Calculated properties

BEEF-vdW gives a neutral interstitial oxygen atom in MnNi$_{14}$As (#123) (32-site supercell, all Δμ = 0 relative to the elemental phases) (remark: doubtful: it includes the strain energy of another functional's geometry) a formation energy of 1.20 eV.
LDA gives a neutral O interstitial in Ga5N2As3 (C2) (30-atom cell, from the pure elements) (remark: doubtful: it includes the strain energy of another functional's geometry) a formation energy of -1.66 eV.
r2SCAN+D3(BJ) predicts that a neutral selenium monovacancy (next to 2 Ti and 1 Zr) in ZrTiSe$_{4}$ (#12) (36-site supercell, all Δμ = 0 relative to the elemental phases) has a formation energy of 2.26 eV.
r²SCAN predicts that a neutral oxygen self-interstitial in scheelite-type yttrium orthovanadate (#88) (24-site supercell, all Δμ = 0 relative to the elemental phases) has a formation energy of 1.88 eV.
r2SCAN+D3(BJ)-ATM predicts that a neutral K interstitial in KSe (P-62m) (36-atom cell, K-rich) (remark: doubtful: it includes the strain energy of another functional's geometry) has a formation energy of -0.67 eV.
SG4 gives a neutral gold monovacancy (site 2 of 4) in Au$_{7}$CuSn$_{8}$ (#164) (48-site supercell, all Δμ = 0 relative to the elemental phases) (remark: doubtful: it includes the strain energy of another functional's geometry) a formation energy of 1.05 eV.
GGA-PBEsol gives neutral boron on the cobalt site (4-fold site) in Co$_{5}$B$_{2}$Si (#69) (32-site supercell, all Δμ = 0 relative to the elemental phases) (remark: doubtful: it relaxed to a cell whose proportions differ from the given one's by over 8%) a formation energy of 0.28 eV.
HSE predicts that a neutral calcium monovacancy in CaB$_{12}$Sn (#225) (56-site supercell, all Δμ = 0 relative to the elemental phases) (remark: doubtful: it includes the strain energy of another functional's geometry) has a formation energy of 5.76 eV.
r²SCAN predicts that a neutral francium monovacancy in FrCoF$_{3}$ (#194) (30-site supercell, all Δμ = 0 relative to the elemental phases) (remark: doubtful: the cells may be in different spin or electronic states, so their differences needn't come from the stated change) has a formation energy of 2.80 eV.
r2SCAN+D3(BJ)-ATM gives neutral selenium on the sulfur site (site 2 of 4) in MgZn$_{3}$S$_{2}$Se$_{2}$ (#156) (64-site supercell, all Δμ = 0 relative to the elemental phases) a formation energy of 0.33 eV.
vdW-DF-cx gives a neutral interstitial lithium atom in GeSi$_{11}$ (#21) (24-atom simulation cell, Ge-rich chemical potentials) (remark: doubtful: it includes the strain energy of another functional's geometry) a formation energy of 0.24 eV.
r²SCAN predicts that a neutral N vacancy in Ca2IrCuN (P4/mmm) (30-atom cell, from the pure elements) has a formation energy of 3.06 eV.